Calculated properties

At the r2SCAN+D4 level, LaS₃ (Cmcm, #63) shows a formation enthalpy of -1.33 eV per atom. At the r2SCAN+rVV10 level, hexagonal close-packed zinc metal shows a mean specific surface energy of the Wulff polyhedron of 0.86 J m⁻², a percentage area of the main crystallographic form in the equilibrium habit of 36 %, a Wulff shape flatness of 1.55, a crystal elongation from the Wulff construction of 1, a sphericity (Wulff construction) of 0.90 and a 5 nm particle formation energy of 0.101 eV per atom. In experiments on Zn (P63/mmc), the mean surface energy is 0.83 J/m² (solid at melting point). According to r2SCAN, Ti6Sn2P (P-62m) has a V/N of 17.5 Å^3/atom. At the r2SCAN level, the (20-1) surface plane of Ta₄CN (C2/m, #12) shows a surface energy of 2.33 J m⁻².